Computed values

Formula, System, Functional, Remark, Initial-state chemical shift of the In 1s binding energy from its mean in the defect-free film [eV], Defect-induced initial-state shift in the In 1s binding energy of the same atom [eV]
amorphous In-Ga oxide (In:Ga = 1:2), "In atom (neighbours O at 2.07, 2.12, 2.14, 2.19 and 2.26 Å; nearest metal Ga at 2.95 Å; 2.86 Å from the defect) at interstitial H (charge +1; as a hydroxyl; nearest metals Ga at 2.5 Å, In at 2.9 Å, In at 2.9 Å, Ga at 3.0 Å and Ga at 3.2 Å)", r²SCAN, "not checked against measurements; a learned potential made the glass; the structure isn't a minimum in HSE06; without the cell's charged background, about 0.2 eV higher per unit of positive charge; with the core hole its sign may differ", 0.20, 0.38
amorphous oxide with a metal composition of In:Ga:Zn = 4:1:1, "In atom (bonded to 5 O; to 6 O without the defect; 2.17 Å from the defect) at an O vacancy (charge 0; the missing O was bonded to 4 In; nearest metals In at 1.8 Å, In at 2.1 Å, In at 2.2 Å, In at 2.8 Å and In at 3.5 Å)", r²SCAN, not checked against measurements; a learned potential made the glass; includes a lasting rearrangement of the glass; with the core hole its sign may differ, 0.24, 0.40
amorphous In-Zn-O with In:Zn = 2:1, "In atom (bonded to 5 O; 3.73 Å from the defect) at interstitial H (charge +1; as a hydroxyl; nearest metals Zn at 2.4 Å, Zn at 2.5 Å, In at 2.6 Å, Zn at 2.6 Å and Zn at 3.0 Å)", r²SCAN, "not checked against measurements; a learned potential made the glass; without the cell's charged background, about 0.2 eV higher per unit of positive charge; with the core hole its sign may differ", 0.54, 0.12
amorphous In-Ga-O with In:Ga = 2:1, "In atom (bonded to 5 O; to 6 O without the defect; 3.85 Å from the defect) at an O vacancy with one H 2.8 Å away (charge -1; as H on metal; the missing O was bonded to 2 In and 2 Ga; the metals nearest to the vacant site are In at 1.8 Å, Ga at 1.9 Å, In at 2.2 Å, Ga at 2.5 Å and Ga at 3.6 Å)", r²SCAN, "not checked against measurements; a learned potential made the glass; metals trap two of the electrons, and in HSE06 such forms are almost never as stable as charge +1; includes a lasting rearrangement of the glass; without the cell's charged background, about 0.2 eV higher per unit of positive charge; with the core hole its sign may differ", 0.28, -0.26
amorphous oxide with a metal composition of In:Ga:Zn = 10:1:1, "In atom (with a share of the trapped electrons; neighbours O at 2.17, 2.19, 2.20 and 2.39 Å; nearest metal In at 2.97 Å; 1.95 Å from the defect) at an O vacancy with one H 3.6 Å away (charge -1; as H on metal; the missing O was bonded to 3 In and 1 Zn; the metals nearest to the vacant site are In at 1.7 Å, In at 2.0 Å, In at 2.3 Å, In at 3.5 Å and In at 3.9 Å)", r²SCAN, "not checked against measurements; a learned potential made the glass; it may ionize in a larger cell; metals trap two of the electrons, and in HSE06 such forms are almost never as stable as charge +1; without the cell's charged background, about 0.2 eV higher per unit of positive charge; with the core hole its sign may differ", 0.20, 0.09
amorphous In-Zn-O with In:Zn = 5:1, "In atom (bonded to 5 O and 1 H; to 6 O without the defect; 1.96 Å from the defect) at an O vacancy holding one H (charge -1; as H on metal; the missing O was bonded to 3 In; nearest metals In at 1.9 Å, In at 2.0 Å, In at 3.4 Å, In at 3.5 Å and Zn at 3.5 Å)", r²SCAN, "not checked against measurements; a learned potential made the glass; it may ionize in a larger cell; metals trap two of the electrons, and in HSE06 such forms are almost never as stable as charge +1; without the cell's charged background, about 0.2 eV higher per unit of positive charge; with the core hole its sign may differ", -0.23, 0.42
amorphous InGaZnO4 (cooled at 3 K/ps), "In atom (bonded to 5 O; 3.79 Å from the defect) at interstitial H (charge -1; as H on metal; nearest metals Zn at 1.6 Å, Ga at 1.7 Å, Zn at 3.0 Å, Ga at 3.2 Å and In at 3.3 Å)", r²SCAN, "not checked against measurements; a learned potential made the glass; usually not the lowest form at this charge; without the cell's charged background, about 0.2 eV higher per unit of positive charge; with the core hole its sign may differ", 0.11, -0.32
amorphous In-Ga-Zn oxide (In:Ga:Zn = 2:1:3), "In atom (with a share of the trapped electrons; neighbours O at 2.05, 2.20, 2.39 and 2.41 Å; nearest metal In at 2.88 Å; 1.31 Å from the defect) at an O vacancy (charge 0; the missing O was bonded to 2 In and 2 Zn; nearest metals In at 1.3 Å, Zn at 2.1 Å, In at 2.4 Å, Zn at 3.1 Å and Zn at 3.1 Å)", r²SCAN, not checked against measurements; a learned potential made the glass; with the core hole its sign may differ, 0.37, 0.74